Simulation summary

HISS predicts that a regular Si-Si bond near the Si<sub>4</sub>O<sub>5</sub>N<sub>2</sub>/Si(001) interface with an S atom added (1.0 Å into the Si from interface 1) (remark: one site in one model; not checked against measurements) has a passivation reaction energy (negative if exothermic) exchanging atoms with orthorhombic S8 (Fermi level at mid-gap of Si) of -0.88 eV and a passivation energy ΔE<sub>pass</sub> with H<sub>2</sub>S as precursor and H<sub>2</sub> as by-product (negative = exothermic), E<sub>F</sub> at midgap of Si of -0.38 eV.
RPBE gives Co at the coincidence interface of Ir(111) with bcc Ta(110) (one solute atom per 0.77 nm², matched at 6:5 surface cells, rotated by 19.5°, Ta strained by 0.8% and -1.3%) (remark: the same calculation in r2SCAN missed its lab check; an idealized interface, with no sites tried inside the Ta; the conductor would break within itself first) a Rice-Wang ΔW<sub>sep</sub> per solute, solute retained on the cleaved Ta surface (< 0 embrittling) of 0.04 eV.
r²SCAN ΔSCF on r²SCAN+rVV10 geometries predicts that a surface F atom (bonded to Si of the adsorbate; 1.9 Å below the adsorbate-free surface's top heavy atom) beside reacted Si2Cl6 (split into Cl5FSi2 (with F from the slab, on Hf) and Cl (on Hf)) on F/a-HfO<sub>2</sub> at 6.7 F atoms nm⁻² (coverage 0.84 per nm²) (remark: its lab check passed, but had no case like this; one small patch, and a learned potential made the glass; the surface is metastable, as it has a lower form; other products may be lower) has a F 1s core-level binding energy (CLBE, from the surface's pre-adsorption vacuum level, aligned to one measured peak) of 692.99 eV.
r²SCAN+rVV10 predicts that a shorted capacitor of tetragonal (P4mm) PbZr0.5Ti0.5O3 (001) between Ir-ended IrAl(001) electrodes (17 cation planes thick, ending in PbO, ordered alloy, CsCl-type IrAl strained to fit the film, abrupt single-domain model, planes counted from the interface that the polarization points away from) (remark: not checked against measurements; the electrode is strained by up to 5.7%) has a local density of states at the Fermi energy in cation plane 13 of 1.3e-05 per eV per cation, a local density of states at the Fermi energy in cation plane 14 of 0.00059 per eV per cation, a local density of states at the Fermi energy in cation plane 15 of 0.00076 per eV per cation, a local density of states at the Fermi energy in cation plane 16 of 0.013 per eV per cation and a local density of states at the Fermi energy in cation plane 17 of 0.044 per eV per cation.
r²SCAN predicts that the La<sub>Ti</sub> defect in Ti<sub>3</sub>SiC<sub>2</sub> (P6<sub>3</sub>/mmc) (the lowest of the inequivalent sites) (remark: not checked against measurements) has a defect formation energy of dissolved La, chemical potentials fixed by bulk La and bulk Ti of 2.78 eV.
r²SCAN gives a Ga atom (bonded to 4 O at 1.83 to 1.94 Å) in amorphous multicomponent oxide with In, Ga and Zn cations in a mole ratio of 1:3:2 (defect-free, quenched sample 8) (remark: such values missed their lab check; a learned potential made the glass) a ⁷¹Ga quadrupolar coupling constant C_Q of -26.6 MHz and a quadrupolar asymmetry parameter η<sub>Q</sub> of 0.86.
TASK predicts that C_Si near the 4H-SiC(11-20)/SiO<sub>2</sub> interface (0.6 Å into the amorphous SiO2 from interface 2, at a site bonded to 1 C + 3 O) (remark: one site in one model; involves a charge that breaks a bond of the interface's own; the same calculation in HSE06 missed its lab check) has a position of the 0/-1 charge transition level relative to the valence-band maximum of 4H-SiC of 1.76 eV.
rev-vdW-DF2 gives an ordered monolayer of the phosphonic acid C18H39O3P (R-PO(OH)2 → RPO3H* + ½ H2, R = octadecyl) on bare CoSi2(111), ending in a Si-Co-Si trilayer (4.1 molecules per nm², 2 per cell) (remark: this kind of calculation missed its lab check; such changes were mostly too negative; a proton has passed between the heads, so the equation gives their average form; includes a rearrangement of the surface) a work function difference (coated minus uncoated) of -3.08 eV.